DFT results

DFT (PBEsol) predicts that KNa2N9 [C2/m] has a density ρ of 1.812 g cm⁻³, an average nearest-neighbour interatomic distance of 1.540 Å, an a-axis lattice constant of 6.574 Å, a b-axis lattice constant of 11.42 Å, a cell length c of 5.577 Å and a cell angle beta (conventional cell) of 112.4 °. DFT (PBEsol) predicts that Si5Ge3 [P-43m] has a density ρ of 3.524 g cm⁻³, an average nearest-neighbour interatomic distance of 2.380 Å, an a-axis lattice constant of 5.527 Å, an average bond length from Si to its 4 closest atoms of 2.388 Å and an average bond length from Ge to its 4 closest atoms of 2.402 Å. rVV10 predicts that W2Nb2Se3STe4 [P3m1] has a density ρ of 7.571 g cm⁻³, an average nearest-neighbour interatomic distance of 2.654 Å, an a-axis lattice constant of 3.524 Å, a cell length c of 27.18 Å, an average bond length from S to its 3 closest atoms of 2.493 Å and an average bond length from Se to its 3 closest atoms of 2.611 Å. DFT (PBE) predicts that AlGa3BAs5 [R3m] has a density ρ of 4.675 g cm⁻³, an average nearest-neighbour interatomic distance of 2.379 Å, an average bond length from Ga to its 4 closest atoms of 2.466 Å and an average bond length from Al to its 4 closest atoms of 2.459 Å. DFT (PBE) gives NiHfO3 [R-3] a density ρ of 8.222 g cm⁻³, an average nearest-neighbour interatomic distance of 2.051 Å, an a-axis lattice constant of 5.341 Å and an average bond length from Hf to its 6 closest atoms of 2.113 Å. DFT (PBE) predicts that Na4MnNiCl8 [P2/m] has a density ρ of 2.578 g cm⁻³, an average nearest-neighbour interatomic distance of 2.572 Å, an a-axis lattice constant of 6.936 Å, a b-axis lattice constant of 3.803 Å, a cell length c of 11.95 Å and a cell angle beta (conventional cell) of 90.84 °. DFT (PBEsol) predicts that NaLi5ZnGa2 [Cm] has a density ρ of 2.564 g cm⁻³, an average nearest-neighbour interatomic distance of 2.658 Å, an a-axis lattice constant of 7.943 Å, a b-axis lattice constant of 4.629 Å, a cell length c of 9.675 Å and a cell angle beta (conventional cell) of 107.1 °. DFT (PBE) gives CuAg4Al [Pm] a density ρ of 8.788 g cm⁻³, an average nearest-neighbour interatomic distance of 2.755 Å, an a-axis lattice constant of 4.833 Å, a b-axis lattice constant of 2.952 Å, a cell length c of 6.927 Å and an average bond length from Cu to its 12 closest atoms of 2.841 Å. DFT (PBEsol) gives Cs4AgAu3O4 [Fmm2] a density ρ of 6.859 g cm⁻³, an average nearest-neighbour interatomic distance of 2.327 Å, an a-axis lattice constant of 6.143 Å, a b-axis lattice constant of 14.43 Å, a cell length c of 14.14 Å and an average bond length from Au to its 2 closest atoms of 2.016 Å. DFT (PBE) gives ordered Al0.5In0.5Sb [P-4m2] a density ρ of 4.835 g cm⁻³, an average nearest-neighbour interatomic distance of 2.749 Å, an average bond length from In to its 4 closest atoms of 2.848 Å and an average bond length from Al to its 4 closest atoms of 2.716 Å. DFT (PBE) gives La2AlRu3 [R-3m] a density ρ of 8.736 g cm⁻³, an average nearest-neighbour interatomic distance of 2.763 Å, an a-axis lattice constant of 5.683 Å, a cell length c of 12.40 Å, an average bond length from Ru to its 6 closest atoms of 2.774 Å and an average bond length from Al to its 6 closest atoms of 2.638 Å. DFT (PBE) predicts that W4CrMoN6 [P1] has a density ρ of 13.26 g cm⁻³, an average nearest-neighbour interatomic distance of 2.134 Å, an a-axis lattice constant of 4.025 Å, a b-axis lattice constant of 5.713 Å, a cell length c of 6.376 Å and an average bond length from Mo to its 6 closest atoms of 2.208 Å. DFT (r2SCAN) gives Zr6CO [P312] a density ρ of 6.411 g cm⁻³, an average nearest-neighbour interatomic distance of 2.279 Å, an a-axis lattice constant of 5.691 Å, a cell length c of 5.313 Å, an average bond length from O to its 6 closest atoms of 2.295 Å and an average bond length from C to its 6 closest atoms of 2.276 Å. DFT (r2SCAN) predicts that InBN2 [Cm] has a density ρ of 5.619 g cm⁻³, an average nearest-neighbour interatomic distance of 1.650 Å, an a-axis lattice constant of 12.98 Å, a b-axis lattice constant of 2.777 Å, a cell length c of 5.312 Å and a cell angle beta (conventional cell) of 108.5 °. DFT (PBEsol) predicts that La2Pd3PtGa3Al3 [P3m1] has a density ρ of 8.284 g cm⁻³, an average nearest-neighbour interatomic distance of 2.696 Å, an a-axis lattice constant of 5.441 Å, a cell length c of 8.461 Å, an average bond length from Pd to its 6 closest atoms of 2.635 Å and an average bond length from Pt to its 6 closest atoms of 2.634 Å. DFT (PBEsol) gives Sn4GeC3 [P-43m] a density ρ of 6.499 g cm⁻³, an average nearest-neighbour interatomic distance of 2.272 Å, an a-axis lattice constant of 5.303 Å, an average bond length from C to its 4 closest atoms of 2.243 Å and an average bond length from Ge to its 4 closest atoms of 2.474 Å.